{"compound": "reaction TiI4* + SiI3* → TiI3* + SiI4* on Si-terminated C49-TiSi2(021) (axes a < c < b)", "method": "RPBE//rev-vdW-DF2", "remark": "this method puts whole depositions too far uphill; the surface itself rearranges; an adsorbate has partly split", "energy change of the surface reaction, each species adsorbed on its own [eV]": 0.30}